DFT results

Task: estimate the r2SCAN meta-GGA result for Cs2AuBr (Cmcm).
Answer: density 5.002 g/cm³, mean distance to the nearest neighbour 3.454 Å, lattice constant a 5.120 Å, lattice constant b 27.64 Å, lattice constant c 5.092 Å and mean distance from the Br site to its 6 nearest neighbours 3.614 Å

Q: What does r2SCAN meta-GGA give for BaSb2O6 (P4/mmm)?
A: The density is 6.293 g/cm³, the mean distance to the nearest neighbour is 2.058 Å, the lattice constant a is 3.948 Å, the lattice constant c is 8.075 Å and the mean distance from the Sb site to its 6 nearest neighbours is 1.997 Å.